Computed values

When a (110)-oriented surface of CoNiSi₂ in No. 123 (5.9 Å thick film) is calculated with PBE, the electron work function is 4.8 eV.
When Ge3Si in P63mc (under -1.6% of biaxial strain in the (0001) plane) is calculated with HSE06, the theoretical largest gap near E_F is 0.809 eV and the theoretical HOMO-LUMO gap is 0.809 eV.